[r²SCAN+U] FrCo(SO4)2 (P-1): m_h* (18° from a*) = 4.8 m_0, hole mass 8° off [1−1−1] = 6.5 m_0, m_h* (19° from b) = 20 m_0
[r²SCAN+U+rVV10] CsTlCoBr4 (P21/m): m_h* (2° from a*) = 0.85 m_0, m_h* (2° from c) = 1.2 m_0, hole effective mass along the b axis = 3.2 m_0
[DFT-r2SCAN] Cs2Ca3F8 (C2/m): hole effective mass along the b axis = 6.8 m_0, m* of holes at 9° from the a-axis = 8.3 m_0, hole eff. mass (9° from ab-plane normal) = 18 m_0
[DFT-r2SCAN] ZnGa2S4 (I-42m): m_h* (ab plane) = 0.71 m_0, hole mass parallel to the c-axis = 1.1 m_0
[DFT-r2SCAN] AcBi2O4Br (P4/mmm): m_h* (ab plane) = 1.0 m_0, hole mass parallel to the c-axis = 1.6 m_0
[r²SCAN+rVV10] TlGeICl2 (Cm): m_h* (3° from c) = 0.070 m_0, m_h* (3° from a*) = 0.27 m_0, hole effective mass along the b axis = 0.29 m_0
[DFT-r2SCAN] BaMgO2 (Cmcm): hole effective mass along the b axis = 1.3 m_0, m_h* along a = 1.7 m_0, hole mass parallel to the c-axis = 5.5 m_0
[r²SCAN+rVV10] BaZrS3 (C2/m): hole effective mass along the b axis = 0.29 m_0, m* of holes at 13° from the a-axis = 1.8 m_0, hole eff. mass (13° from ab-plane normal) = 6.9 m_0
[r²SCAN+rVV10] Rb4PbP2Se8 (Ibam): hole mass parallel to the c-axis = 2.1 m_0, m_h* along a = 5.8 m_0, hole effective mass along the b axis = 9.8 m_0
[r²SCAN+rVV10] PuO2(IO3)2 (P21/c): m* of holes at 7° from the a-axis = 6.1 m_0, hole effective mass along the b axis = 6.1 m_0, hole eff. mass (7° from ab-plane normal) = 36 m_0
[r²SCAN+U] Fe4(PO4)3(OH)3 (C2/c): hole effective mass along the b axis = 2.1 m_0, hole mass 31° off [101] = 2.5 m_0, hole mass 18° off [10−1] = 4.7 m_0
[r²SCAN+rVV10] SrTe (P6_3/mmc): m_h* (ab plane) = 0.55 m_0, hole mass parallel to the c-axis = 0.74 m_0
[r²SCAN+U+rVV10] HgFeO3 (P2_1/m): hole effective mass along the b axis = 0.48 m_0, m* of holes at 2° from the a-axis = 3.3 m_0, hole eff. mass (2° from ab-plane normal) = 5.6 m_0
[r²SCAN+rVV10] K2ZrSe3 (Cmcm): hole mass parallel to the c-axis = 0.34 m_0, hole effective mass along the b axis = 0.74 m_0, m_h* along a = 12 m_0
[r²SCAN+rVV10] HgNpS2 (P-3m1): m_h* (ab plane) = 0.96 m_0, hole mass parallel to the c-axis = 0.31 m_0
[r²SCAN+U] RbBaCrO4 (Pnma): hole effective mass along the b axis = 2.3 m_0, hole mass parallel to the c-axis = 5.0 m_0, m_h* along a = 7.6 m_0